First-principles data

Within optPBE-vdW, SeTe (C2/m) (+2% biaxial strain in the (001) plane) is found to have an electronic DOS in a window of about ±0.2 eV centered on the Fermi energy of 0.371 states/eV per atom, an average v_F of 6.994 10⁵ m/s, an E(ε) − E(0) of 3.766 meV per atom and an average in-plane stress (σ_xx + σ_yy)/2 (tensile > 0) of 0.886 GPa. intermetallic MnRh4Au (P-1) was studied in HSE03, where its calculated band gap equals 0.00 eV.